DFT results

HSE06-D3(BJ)//r2SCAN+rVV10 gives the reaction Ga(OiPr)* + F* + iPrOH(g) → Ga(OiPr)2* + HF(g) at a top Ga atom (originally bonded to 5 F) on GaF3(01-12) at its fivefold site (2.01 nm² cell) (remark: not checked against measurements; a state may be metastable) a reaction energy of the ligand's uptake of 0.53 eV.

ωB97M-V//r2SCAN+rVV10 predicts that the reaction ZrBr* + F* + HBr(g) → ZrBr2* + HF(g) at a top Zr atom (originally bonded to 6 F; already out on the surface, 6.4 Å from its lattice site) on fluorinated (-111) surface of monoclinic ZrO2 with 18.0 F atoms per nm² (surface: rebuilt, cell area: 1.33 nm²) (remark: not checked against measurements; the surface has many rebuilt forms, and lower ones may exist; the surface is metastable, as it has a lower form) has a reaction energy of the ligand's uptake of 0.26 eV.

r2SCAN+rVV10 gives the reaction Al(OH)* + F* + H2O(g) → Al(OH)2* + HF(g) at the added Al atom (originally bonded to 5 F) on α-AlF3 (01-12) surface with one additional AlF3 unit on it (1.92 nm² surface cell) (remark: not checked against measurements) a reaction energy of the ligand's uptake of 0.12 eV.